DFT results

compound & space group & theory & result \\
\hline
monoclinic Li₂TiO₃ & - & r²SCAN & RMS atomic displacement (O, a axis, 298 K) 0.072 Å; O rms displacement from equilibrium along b, ⟨u_b²⟩^(1/2), at 298 K 0.072 Å; rms thermal displacement of O atoms parallel to c at 298 K 0.071 Å \\
ZrCuSi & Pnma, no. 62 & r²SCAN & RMS atomic displacement (Si, a axis, 298 K) 0.071 Å; Si rms displacement from equilibrium along b, ⟨u_b²⟩^(1/2), at 298 K 0.063 Å; rms thermal displacement of Si atoms parallel to c at 298 K 0.071 Å \\
InGeF₇ & P2₁, no. 4 & r²SCAN & RMS atomic displacement (In, a axis, 298 K) 0.083 Å; In rms displacement from equilibrium along b, ⟨u_b²⟩^(1/2), at 298 K 0.068 Å; rms thermal displacement of In atoms parallel to c at 298 K 0.084 Å; RMS atomic displacement (Ge, a axis, 298 K) 0.074 Å; Ge rms displacement from equilibrium along b, ⟨u_b²⟩^(1/2), at 298 K 0.069 Å; rms thermal displacement of Ge atoms parallel to c at 298 K 0.073 Å \\
TiRu₃O₈ & Immm, no. 71 & r²SCAN & RMS atomic displacement (O, a axis, 298 K) 0.063 Å; O rms displacement from equilibrium along b, ⟨u_b²⟩^(1/2), at 298 K 0.072 Å; rms thermal displacement of O atoms parallel to c at 298 K 0.072 Å \\
Tl₂Hg₃S₄ & C2/c, no. 15 & r²SCAN+rVV10 & RMS atomic displacement (S, a axis, 298 K) 0.142 Å; S rms displacement from equilibrium along b, ⟨u_b²⟩^(1/2), at 298 K 0.124 Å; rms thermal displacement of S atoms parallel to c at 298 K 0.144 Å \\
perovskite ErMnO₃ & - & r²SCAN+U & RMS atomic displacement (Er, a axis, 298 K) 0.061 Å; Er rms displacement from equilibrium along b, ⟨u_b²⟩^(1/2), at 298 K 0.070 Å; rms thermal displacement of Er atoms parallel to c at 298 K 0.068 Å; RMS atomic displacement (Mn, a axis, 298 K) 0.068 Å; Mn rms displacement from equilibrium along b, ⟨u_b²⟩^(1/2), at 298 K 0.058 Å; rms thermal displacement of Mn atoms parallel to c at 298 K 0.060 Å \\
Ba₂HfTiN₄ & P4mm, no. 99 & r²SCAN & rms thermal displacement of N atoms parallel to c at 298 K 0.092 Å; r.m.s. amplitude of thermal vibration of N transverse to the c-axis at T = 298 K 0.085 Å \\
ZnInGaO₄ & Cmcm, no. 63 & r²SCAN & RMS atomic displacement (Ga, a axis, 298 K) 0.074 Å; Ga rms displacement from equilibrium along b, ⟨u_b²⟩^(1/2), at 298 K 0.064 Å; rms thermal displacement of Ga atoms parallel to c at 298 K 0.071 Å; RMS atomic displacement (O, a axis, 298 K) 0.093 Å; O rms displacement from equilibrium along b, ⟨u_b²⟩^(1/2), at 298 K 0.073 Å; rms thermal displacement of O atoms parallel to c at 298 K 0.076 Å \\